First-principles data

formula	system	theory	remark	result
amorphous-phase Ta3N5	reaction Ta-N + H2O → Ta-OH + H-N of one molecule with one Ta-N bond, at one 2.09 Å bond picked as typical, with the attacked Ta bonded to 5 N, and the leaving N to 4 Ta at angles of 97°, 99° and 148° to the bond	PBE0-D3(BJ) on r2SCAN+rVV10 geometries	a learned potential made the glass; the attacked bond doesn't fully break	calculated gap of the cell at Γ (at the transition state) 3.02 eV; calculated gap of the cell at Γ (in the product) 3.01 eV
amorphous LaAlO3	reaction La-O + HF → La-F + H-O of one molecule with one La-O bond, at one 2.59 Å bond picked as typical, with the attacked La bonded to 7 O, and the leaving O to 1 Al and 3 La at angles of 92°, 99° and 102° to the bond	PBE0-D3(BJ) on r2SCAN+rVV10 geometries	a learned potential made the glass	calculated gap of the cell at Γ (before the molecule comes) 6.04 eV
organosilicate glass (SiCOH) with CH3/Si = 2/3 (Si27C18O45H54 model)	reaction Si-O + HF → Si-F + H-O of one molecule with one Si-O bond, at one 1.61 Å bond picked as typical, with the attacked Si bonded to 4 O, and the leaving O to 2 Si at an angle of 145° to the bond	PBE0-D3(BJ) on r2SCAN+rVV10 geometries	the glass is a bond-switching model; the highest of 2 saddles	calculated gap of the cell at Γ (at the transition state) 7.96 eV
amorphous SiO2 containing one OH for every six silicon atoms (simulated as Si36O75H6)	reaction Si-OH + H2O → Si-OH + H2O of one molecule with one Si-OH bond, at one 1.62 Å bond picked as typical, with the attacked Si bonded to 4 O, and the leaving O to 1 H and 1 Si at an angle of 118° to the bond	r2SCAN+rVV10	the glass is a bond-switching model	calculated gap of the cell at Γ (before the molecule comes) 6.13 eV; calculated gap of the cell at Γ (with the molecule beside it, before it reacts) 5.86 eV; calculated gap of the cell at Γ (in the product) 6.13 eV
amorphous-phase Hf2Si2O5N2	reaction Si-O + HF → Si-F + H-O of one molecule with one Si-O bond, at one 1.68 Å bond picked as typical, with the attacked Si bonded to 2 O and 2 N, and the leaving O to 1 Si and 2 Hf at angles of 92° and 127° to the bond	r2SCAN+rVV10	a learned potential made the glass	calculated gap of the cell at Γ (before the molecule comes) 3.14 eV; calculated gap of the cell at Γ (with the molecule beside it, before it reacts) 3.18 eV
amorphous-phase Si3N4	reaction Si-N + NH3 → Si-NH2 + H-N of one molecule with one Si-N bond, at one 1.8 Å bond picked for a low transition state, with the attacked Si bonded to 4 N, and the leaving N to 3 Si at angles of 114° and 115° to the bond	r2SCAN+rVV10	a learned potential made the glass; the attacked bond doesn't fully break	calculated gap of the cell at Γ (at the transition state) 3.36 eV; calculated gap of the cell at Γ (in the product) 3.42 eV
non-crystalline SiBCN with 8 atom % H (represented by Si28B24N54C8H10)	reaction Si-N + HF → Si-F + H-N of one molecule with one Si-N bond, at one 1.78 Å bond picked as typical, with the attacked Si bonded to 4 N, and the leaving N to 3 Si at angles of 111° and 122° to the bond	r2SCAN+rVV10	the glass is a bond-switching model; this glass's gap and easiest reactions may be those of defects	calculated gap of the cell at Γ (before the molecule comes) 2.74 eV; calculated gap of the cell at Γ (with the molecule beside it, before it reacts) 2.80 eV; calculated gap of the cell at Γ (at the transition state) 2.76 eV; calculated gap of the cell at Γ (in the product) 2.73 eV
amorphous GeO2	reaction Ge-O + HF → Ge-F + H-O of one molecule with one Ge-O bond, at one 1.76 Å bond picked as typical, with the attacked Ge bonded to O at 1.74, O at 1.76, O at 1.76 and O at 1.77 Å, and the leaving O to 2 Ge at an angle of 126° to the bond	PBE0-D3(BJ) on r2SCAN+rVV10 geometries	a learned potential made the glass	calculated gap of the cell at Γ (before the molecule comes) 5.71 eV; calculated gap of the cell at Γ (with the molecule beside it, before it reacts) 5.71 eV
amorphous-phase ZrSiO4	reaction Zr-O + H2O → Zr-OH + H-O of one molecule with one Zr-O bond, at one 2.12 Å bond picked as typical, with the attacked Zr bonded to 7 O, and the leaving O to 3 Zr at angles of 109° and 132° to the bond	PBE0-D3(BJ) on r2SCAN+rVV10 geometries	a learned potential made the glass	calculated gap of the cell at Γ (before the molecule comes) 6.33 eV; calculated gap of the cell at Γ (with the molecule beside it, before it reacts) 6.39 eV
amorphous-phase HfO2	reaction Hf-O + CH3OH → Hf-OCH3 + H-O of one molecule with one Hf-O bond, at one 2.2 Å bond picked as typical, with the attacked Hf bonded to 8 O, and the leaving O to 3 Hf at angles of 103° and 144° to the bond	PBE0-D3(BJ) on r2SCAN+rVV10 geometries	a learned potential made the glass	calculated gap of the cell at Γ (before the molecule comes) 6.33 eV; calculated gap of the cell at Γ (with the molecule beside it, before it reacts) 6.25 eV
a-SiCN:H with 39 at.% H (modeled as Si36N22C28H54)	reaction Si-CH3 + CH3OH → Si-OCH3 + CH4 of one molecule with one Si-CH3 bond, at one 1.87 Å bond picked as typical, with the attacked Si bonded to 1 N and 3 C, and the leaving C to 3 H and 1 Si at angles of 111°, 111° and 112° to the bond	PBE0-D3(BJ) on r2SCAN+rVV10 geometries	the glass is a bond-switching model	calculated gap of the cell at Γ (before the molecule comes) 5.39 eV; calculated gap of the cell at Γ (with the molecule beside it, before it reacts) 5.38 eV; calculated gap of the cell at Γ (at the transition state) 5.39 eV; calculated gap of the cell at Γ (in the product) 5.40 eV
fluorosilicate glass (SiOF) with 7 atomic percent fluorine (model composition Si36F8O68)	reaction Si-O + HF → Si-F + H-O of one molecule with one Si-O bond, at one 1.62 Å bond picked as typical, with the attacked Si bonded to 4 O, and the leaving O to 2 Si at an angle of 150° to the bond	PBE0-D3(BJ) on r2SCAN+rVV10 geometries	the glass is a bond-switching model	calculated gap of the cell at Γ (before the molecule comes) 8.47 eV; calculated gap of the cell at Γ (with the molecule beside it, before it reacts) 8.48 eV; calculated gap of the cell at Γ (at the transition state) 8.30 eV; calculated gap of the cell at Γ (in the product) 8.36 eV
amorphous-phase GeS2	reaction Ge-S + H2O → Ge-OH + H-S of one molecule with one Ge-S bond, at one 2.22 Å bond picked as typical, with the attacked Ge bonded to 4 S, and the leaving S to 2 Ge at an angle of 100° to the bond	r2SCAN+rVV10	a learned potential made the glass; a higher saddle may lie on the way	calculated gap of the cell at Γ (at the transition state) 1.68 eV
amorphous-phase Al2O3	reaction Al-O + HF → Al-F + H-O of one molecule with one Al-O bond, at one 1.79 Å bond picked as typical, with the attacked Al bonded to 4 O, and the leaving O to 3 Al at angles of 125° and 134° to the bond	r2SCAN+rVV10	a learned potential made the glass	calculated gap of the cell at Γ (before the molecule comes) 4.36 eV
a-SiCN:H with 21 at.% H (modeled as Si46N32C26H28)	reaction Si-H + H2O → Si-OH + H2 of one molecule with one Si-H bond, at one 1.48 Å bond picked as typical, with the attacked Si bonded to 1 H, 1 N and 2 C, and the leaving H to 1 Si	PBE0-D3(BJ) on r2SCAN+rVV10 geometries	the glass is a bond-switching model; this glass's gap and easiest reactions may be those of defects	calculated gap of the cell at Γ (before the molecule comes) 4.65 eV; calculated gap of the cell at Γ (with the molecule beside it, before it reacts) 4.65 eV; calculated gap of the cell at Γ (at the transition state) 4.66 eV; calculated gap of the cell at Γ (in the product) 4.64 eV
borophosphosilicate glass with three B and two P to 14 Si (modelled as Si28B6P4O75)	reaction B-O + HF → B-F + H-O of one molecule with one B-O bond, at one 1.36 Å bond picked as typical, with the attacked B bonded to 3 O, and the leaving O to 1 B and 1 Si at an angle of 127° to the bond	r2SCAN+rVV10	the glass is a bond-switching model; the attacked bond doesn't fully break	calculated gap of the cell at Γ (at the transition state) 5.74 eV; calculated gap of the cell at Γ (in the product) 5.73 eV
amorphous-phase Si4O5N2	reaction Si-N + HF → Si-F + H-N of one molecule with one Si-N bond, at one 1.62 Å bond picked for a low transition state, with the attacked Si bonded to 4 N, and the leaving N to 2 Si at an angle of 142° to the bond	PBE0-D3(BJ) on r2SCAN+rVV10 geometries	a learned potential made the glass; the attacked bond doesn't fully break	calculated gap of the cell at Γ (at the transition state) 6.56 eV; calculated gap of the cell at Γ (in the product) 6.42 eV
amorphous SiN:H network in which H makes up 20% of the atoms (Si44N62H26 cell)	reaction Si-N + CH3OH → Si-OCH3 + H-N of one molecule with one Si-N bond, at one 1.79 Å bond picked for a low transition state, with the attacked Si bonded to 1 H and 3 N, and the leaving N to 1 H and 2 Si at angles of 119° and 126° to the bond	PBE0-D3(BJ) on r2SCAN+rVV10 geometries	the glass is a bond-switching model	calculated gap of the cell at Γ (before the molecule comes) 6.19 eV; calculated gap of the cell at Γ (with the molecule beside it, before it reacts) 6.09 eV; calculated gap of the cell at Γ (at the transition state) 6.07 eV; calculated gap of the cell at Γ (in the product) 6.00 eV
organosilicate glass (SiCOH) with 25% of its bridges as Si-CH2-Si (Si32C16O48H32 model)	reaction Si-O + HBr → Si-Br + H-O of one molecule with one Si-O bond, at one 1.62 Å bond picked as typical, with the attacked Si bonded to 4 O, and the leaving O to 2 Si at an angle of 144° to the bond	PBE0-D3(BJ) on r2SCAN+rVV10 geometries	the glass is a bond-switching model	calculated gap of the cell at Γ (before the molecule comes) 7.01 eV; calculated gap of the cell at Γ (with the molecule beside it, before it reacts) 6.94 eV
amorphous-phase TiO2	reaction Ti-O + HF → Ti-F + H-O of one molecule with one Ti-O bond, at one 1.92 Å bond picked as typical, with the attacked Ti bonded to 6 O, and the leaving O to 3 Ti at angles of 97° and 155° to the bond	PBE0-D3(BJ) on r2SCAN+rVV10 geometries	a learned potential made the glass	calculated gap of the cell at Γ (before the molecule comes) 4.96 eV
amorphous-phase Al2SiO5	reaction Si-O + HF → Si-F + H-O of one molecule with one Si-O bond, at one 1.72 Å bond picked for a low transition state, with the attacked Si bonded to 5 O, and the leaving O to 1 Si and 2 Al at angles of 98° and 132° to the bond	r2SCAN+rVV10	a learned potential made the glass; the molecule splits at another bond first	calculated gap of the cell at Γ (in the product) 4.39 eV
amorphous SiC:H dielectric whose H atomic fraction is 42% (represented by Si40C44H60)	reaction Si-CH3 + H2O → Si-OH + CH4 of one molecule with one Si-CH3 bond, at one 1.89 Å bond picked for a low product, with the attacked Si bonded to 3 C and 1 Si, and the leaving C to 3 H and 1 Si at angles of 107°, 107° and 119° to the bond	r2SCAN+rVV10	the glass is a bond-switching model	calculated gap of the cell at Γ (before the molecule comes) 3.24 eV; calculated gap of the cell at Γ (with the molecule beside it, before it reacts) 3.25 eV; calculated gap of the cell at Γ (at the transition state) 3.14 eV; calculated gap of the cell at Γ (in the product) 3.21 eV
amorphous Zr2Al2O7	reaction Al-O + NH3 → Al-NH2 + H-O of one molecule with one Al-O bond, at one 1.83 Å bond picked for a low transition state, with the attacked Al bonded to 5 O, and the leaving O to 2 Al and 1 Zr at angles of 111° and 127° to the bond	PBE0-D3(BJ) on r2SCAN+rVV10 geometries	a learned potential made the glass	calculated gap of the cell at Γ (before the molecule comes) 5.81 eV; calculated gap of the cell at Γ (with the molecule beside it, before it reacts) 5.84 eV
amorphous-phase Sc2O3	reaction Sc-O + H2O → Sc-OH + H-O of one molecule with one Sc-O bond, at one 2.04 Å bond picked as typical, with the attacked Sc bonded to 5 O, and the leaving O to 4 Sc at angles of 88°, 89° and 134° to the bond	PBE0-D3(BJ) on r2SCAN+rVV10 geometries	a learned potential made the glass; the molecule falls apart with no barrier; the attacked bond doesn't fully break	calculated gap of the cell at Γ (in the product) 6.31 eV
amorphous-phase Zn2SiO4	reaction Zn-O + H2O → Zn-OH + H-O of one molecule with one Zn-O bond, at one 1.9 Å bond picked as typical, with the attacked Zn bonded to 4 O, and the leaving O to 1 Si and 2 Zn at angles of 113° and 119° to the bond	PBE0-D3(BJ) on r2SCAN+rVV10 geometries	a learned potential made the glass; the attacked bond doesn't fully break; a higher saddle may lie on the way	calculated gap of the cell at Γ (at the transition state) 4.53 eV